{"compound": "Mg3TeO6", "space_group": "R-3", "system": "gap: HSE06, wavelength: 589, thickness: 500", "method": "r²SCAN with independent particles and HSE06's gap", "spread of the absorption onset energy E_onset between polarisations [eV]": 0.20, "α(589 nm) [per μm]": 0.00, "maximum theoretical power conversion efficiency (PCE) of a solar absorber layer 500 nm thick [%]": 0.0, "ion-clamped dielectric constant within the independent-particle approximation (IPA)": 3.03, "reciprocal dispersive power": 53.4}